Calculations on one Ni atom on free-standing monolayer 1T-TiS2 with two S vacancies, one in each face and as close as they can be with RPBE on r2SCAN+rVV10 geometries (remark: the same calculation in r2SCAN+rVV10 missed its lab check; includes a lasting relaxation of the sheet; the empty opening is metastable) yield a binding strength at the deepest site, measured from the isolated atom (positive if bound) of 4.19 eV, a saddle-point energy for permeation relative to the free atom of -2.70 eV, a ΔE at the most stable site, relative to an adatom on the defect-free sheet of -0.19 eV and an energy at the through-sheet saddle point with respect to an adatom on the defect-free sheet of 1.30 eV. Calculations on one Mn atom on free-standing graphene with a single C vacancy, at 2% biaxial tension with HSE06+rVV10 on r2SCAN+rVV10 geometries (remark: the same calculation in r2SCAN+rVV10 missed its lab check) yield a binding strength at the deepest site, measured from the isolated atom (positive if bound) of 5.71 eV and a saddle-point energy for permeation relative to the free atom of -3.59 eV. With HSE06+rVV10 on r2SCAN+rVV10 geometries, we obtain for one Ni atom on suspended single-layer 1H-MoTe₂ containing one Mo vacancy (remark: the same calculation in r2SCAN+rVV10 missed its lab check) a binding strength at the deepest site, measured from the isolated atom (positive if bound) of 5.80 eV and a saddle-point energy for permeation relative to the free atom of -5.56 eV. With r2SCAN+rVV10, we obtain for one Na atom on free-standing monolayer 1H-WSe2 with two Se vacancies, one in each face and as close as they can be (remark: this method missed its lab check) a binding strength at the deepest site, measured from the isolated atom (positive if bound) of 1.97 eV, a saddle-point energy for permeation relative to the free atom of 3.05 eV, a formation energy at the most stable site, referenced to bulk Na of -0.84 eV, a formation energy of the pass-through transition state, referenced to bulk Na of 4.19 eV, a ΔE at the most stable site, relative to an adatom on the defect-free sheet of -1.17 eV and an energy at the through-sheet saddle point with respect to an adatom on the defect-free sheet of 3.86 eV. Calculations on free-standing monolayer 1H-MoS₂ with three empty S columns encircling one ring and one adsorbed Hf atom with r2SCAN+rVV10 (remark: this method missed its lab check) yield a binding strength at the deepest site, measured from the isolated atom (positive if bound) of 7.72 eV, a saddle-point energy for permeation relative to the free atom of -5.10 eV, a formation energy at the most stable site, referenced to bulk Hf of -1.03 eV, a formation energy of the pass-through transition state, referenced to bulk Hf of 1.59 eV, a ΔE at the most stable site, relative to an adatom on the defect-free sheet of -4.92 eV and an energy at the through-sheet saddle point with respect to an adatom on the defect-free sheet of -2.30 eV. Calculations on one hafnium atom on an unsupported, defect-free monolayer of 1T-ZrS₂ with RPBE on r2SCAN+rVV10 geometries (remark: the same calculation in r2SCAN+rVV10 missed its lab check; may not be converged) yield a binding strength at the deepest site, measured from the isolated atom (positive if bound) of 4.97 eV and a saddle-point energy for permeation relative to the free atom of -3.06 eV. With rev-vdW-DF2 on r2SCAN+rVV10 geometries, we obtain for one Au atom on free-standing pristine monolayer 1H-MoS2, at 4% biaxial tension (remark: the same calculation in r2SCAN+rVV10 missed its lab check) a binding strength at the deepest site, measured from the isolated atom (positive if bound) of 0.94 eV and a saddle-point energy for permeation relative to the free atom of 2.25 eV. Calculations on one Mg atom on a free-standing GaS monolayer missing one S atom from its upper face with r2SCAN+rVV10 (remark: this method missed its lab check; a lower state that displaces an atom of the sheet isn't counted) yield a binding strength at the deepest site, measured from the isolated atom (positive if bound) of 1.05 eV, a formation energy at the most stable site, referenced to bulk Mg of 0.76 eV and a ΔE at the most stable site, relative to an adatom on the defect-free sheet of -0.92 eV. Calculations on the Al-N pair (Al on Ir's site and interstitial N) in Ir (Fm-3m) (108-site supercell, 4.22 Å apart, sharing 1 host neighbour, N beside 4 Ir) with r²SCAN (remark: not checked against measurements; the interaction reaches far, so further shells and periodic images may matter) yield a pair binding energy (positive when binding is favorable) of 0.087 eV. Calculations on single Pd atom on freestanding monolayer h-BN with a tetravacancy (one B and its three nearest neighbours missing) with rev-vdW-DF2 on r2SCAN+rVV10 geometries (remark: the same calculation in r2SCAN+rVV10 missed its lab check) yield a binding strength at the deepest site, measured from the isolated atom (positive if bound) of 3.88 eV and a ΔE at the most stable site, relative to an adatom on the defect-free sheet of -2.77 eV. Calculations on single Li adatom on a free-standing pristine InSe monolayer with r2SCAN+rVV10 (remark: this method missed its lab check; may not be converged) yield a binding strength at the deepest site, measured from the isolated atom (positive if bound) of 1.59 eV, a saddle-point energy for permeation relative to the free atom of -0.43 eV, a formation energy at the most stable site, referenced to bulk Li of 0.03 eV and a formation energy of the pass-through transition state, referenced to bulk Li of 1.19 eV. With r2SCAN+rVV10, we obtain for isolated Cu atom on free-standing monolayer 1H-MoS₂ stretched biaxially by 6%, with two closest-spaced S vacancies on opposite faces (remark: this method missed its lab check) a binding strength at the deepest site, measured from the isolated atom (positive if bound) of 3.93 eV, a saddle-point energy for permeation relative to the free atom of -3.97 eV, a formation energy at the most stable site, referenced to bulk Cu of 0.20 eV, a formation energy of the pass-through transition state, referenced to bulk Cu of 0.17 eV, a ΔE at the most stable site, relative to an adatom on the defect-free sheet of -1.38 eV and an energy at the through-sheet saddle point with respect to an adatom on the defect-free sheet of -1.41 eV.